Calculated properties

Si3H8 adsorbed on amorphous SiO2 with 4.1 OH/nm² (simulation cell cross-section 1.45 nm²) was studied in optB88-vdW//r2SCAN+rVV10 (remark: not checked against measurements; one patch of a glass that a learned potential made; the slab has a lower form), where its non-dissociative adsorption energy (negative if bound) equals -0.90 eV.
Within optB88-vdW//r2SCAN+rVV10, tetrakis(dimethylamido)zirconium adsorbed on a full inhibitor layer of butanethiol (bound by BuSH → C4H9* + S* + ½ H2; 2.7 per nm²), less one molecule per cell, on bare W(110) (1.48 nm² cell) (remark: not checked against measurements; its electronic state is in doubt) is found to have a non-dissociative adsorption energy (negative if bound) of -1.26 eV.
Within rev-vdW-DF2//r2SCAN+rVV10, butanoic acid adsorbed on amorphous Si3N4 with surface densities of 4.3 NH2 and 4.3 NH per nm² (simulation cell cross-section 1.16 nm²) (remark: not checked against measurements; one patch of a glass that a learned potential made; the slab has a lower form) is found to have a non-dissociative adsorption energy (negative if bound) of -1.03 eV.
Tricarbonyl(cycloheptatriene)molybdenum adsorbed on a full inhibitor layer of trimethoxy(propyl)silane (bound by Si(nPr)(OMe)3 → SiC5H13O2* + CH2O* + ½ H2; 2.0 per nm²), less one molecule per cell, on bare Mo(110) surface (simulation cell cross-section 1.54 nm²) was studied in r2SCAN+rVV10 (remark: not checked against measurements; a structure isn't fully relaxed), where its non-dissociative adsorption energy (negative if bound) equals -2.50 eV.
Within optB88-vdW//r2SCAN+rVV10, methoxo(methyl)bis(methylcyclopentadienyl)hafnium adsorbed on a full inhibitor layer of butylphosphonic acid (bound by BuPO3H2 → PC4H10O3* + ½ H2; 5.7 per nm²) on bare Ru(0001) (1.57 nm² cell) (remark: not checked against measurements; the reference layer relaxed to a lower form) is found to have a non-dissociative adsorption energy (negative if bound) of -0.90 eV.
Tricarbonyl(2,3-dimethylbutadiene)ruthenium adsorbed on a full inhibitor layer of pyridine (bound by pyridine → C5H4N* + ½ H2; 4.5 per nm²), less one molecule per cell, on bare TiN(100) (1.78 nm² cell) was studied in optB88-vdW//r2SCAN+rVV10 (remark: not checked against measurements; its electronic state is in doubt), where its non-dissociative adsorption energy (negative if bound) equals -0.63 eV.
Within RPBE//r2SCAN+rVV10, pyridine adsorbed on bare Cu(111) surface (simulation cell cross-section 0.88 nm²) (remark: not checked against measurements) is found to have a non-dissociative adsorption energy (negative if bound) of 0.01 eV.
MoO2Cl2 adsorbed on a full inhibitor layer of tris(dimethylamino)(methyl)silane (bound by SiMe(NMe2)3 + H* → SiC5H15N2* + C2H7N; 1.8 per nm²), less one molecule per cell, on amorphous Al2O3 with 7.2 OH/nm² (simulation cell cross-section 1.11 nm²) was studied in rev-vdW-DF2//r2SCAN+rVV10 (remark: not checked against measurements; one patch of a glass that a learned potential made; the slab has a lower form), where its non-dissociative adsorption energy (negative if bound) equals -1.23 eV.
Within rev-vdW-DF2//r2SCAN+rVV10, aniline adsorbed on bare Ta(110) surface (simulation cell cross-section 1.23 nm²) (remark: this method missed its lab check on desorption) is found to have a non-dissociative adsorption energy (negative if bound) of -3.15 eV.
Within optB88-vdW//r2SCAN+rVV10, H2 adsorbed on bare WC(0001), ending in W (simulation cell cross-section 0.88 nm²) (remark: not checked against measurements) is found to have a non-dissociative adsorption energy (negative if bound) of -0.41 eV.
Within optB88-vdW//r2SCAN+rVV10, HfCl4 adsorbed on a full inhibitor layer of acetic acid (bound by AcOH + OH* → C2H3O2* + H2O; 4.1 per nm²), less one molecule per cell, on amorphous TiO2 with 4.1 OH per nm² (1.46 nm² cell) (remark: not checked against measurements; one patch of a glass that a learned potential made) is found to have a non-dissociative adsorption energy (negative if bound) of -1.19 eV.
Within rev-vdW-DF2//r2SCAN+rVV10, MoO2Cl2 adsorbed on a full inhibitor layer of ethanol (bound by EtOH → C2H5O* + H*; 5.1 per nm²) on clean C54-TiSi2(001) surface (simulation cell cross-section 1.57 nm²) (remark: not checked against measurements; it binds more strongly between the inhibitors; the slab has a lower form) is found to have a non-dissociative adsorption energy (negative if bound) of -0.54 eV.
Tetrakis(dimethylamido)zirconium adsorbed on a full inhibitor layer of bis(dimethylamino)dimethylsilane (bound by SiMe2(NMe2)2 + H* → SiC4H12N* + C2H7N; 2.3 per nm²), less one molecule per cell, on hydroxylated monoclinic ZrO2(-111), with 4.5 bridging OH per nm² (1.33 nm² cell) was studied in optB88-vdW//r2SCAN+rVV10 (remark: not checked against measurements), where its non-dissociative adsorption energy (negative if bound) equals -2.06 eV.
MoO2Cl2 adsorbed on a full inhibitor layer of butanethiol (bound by BuSH + OH* → C4H9S* + H2O; 3.1 per nm²) on amorphous Ta2O5 with 4.7 OH per nm² (1.27 nm² cell) was studied in optB88-vdW//r2SCAN+rVV10 (remark: not checked against measurements; includes a rearrangement of the surface; one patch of a glass that a learned potential made; the slab has a lower form), where its non-dissociative adsorption energy (negative if bound) equals -0.92 eV.